compound & symmetry & theory & result & lab value \\
\hline
triclinic magnesium pyroborate & - & r2SCAN & shear modulus G 66 GPa; E 170 GPa & Mg2B2O5 (phase not stated): Young's modulus 264.6 GPa (single crystal, whiskers, presumably along whisker axis) \\
rhombohedral Mg3 Ni1 O8 Si2(01-12) surface & R-3m & r²SCAN+U & surface formation energy 1.69 J/m^2 & - \\
Cd4SeS3 & I-42m & G₀W₀@r²SCAN & hot-electron lifetime 15 eV above the conduction band edge (G0W0) 0.68 fs & - \\
rhombohedral F9 Ge4 O3 & R3 & r²SCAN+rVV10 & max. atomic moment 0.20 μB; net magnetization 0.00 T; FM stabilisation energy against the most favourable competing order -7.9 meV per magnetic atom & - \\
tetragonal K1 Na1 Si2 & I4_1/acd & r2SCAN & bulk modulus 22 GPa & - \\
trigonal Ag2 O8 P2 Zr1 & P-3 & HSE06 & theoretical E_g (direct) 4.91 eV & - \\
tungstenite (tungsten disulfide) & P6_3/mmc & Boltzmann equation in r²SCAN+rVV10 & proportion of κ_L due to wave-like phonon tunnelling at 300 K (Boltzmann equation, r2SCAN) 0.02 %; max/min LTC anisotropy at 300 K (DFT-r2SCAN + BTE) 52.30; lowest principal lattice thermal conductivity at 300 K from the phonon Boltzmann equation with r2SCAN force constants 3.85 W/(m·K); r2SCAN BTE mode-averaged phonon linewidth normalized by frequency at 300 K 0.13 %; average lattice thermal conductivity at 300 K (r2SCAN+rVV10) 136.0 W/(m·K) & thermal conductivity 53 W/(m K) (bilayer) \\
trigonal Ge1 Si1 Te3 & P-31m & r²SCAN+rVV10 & volumetric mass density 5.54 g cm⁻³; ΔE vs. competing phases 10 meV atom⁻¹; cohesion energy 3.34 eV atom⁻¹; D(E_F) 0.46 per eV per atom & - \\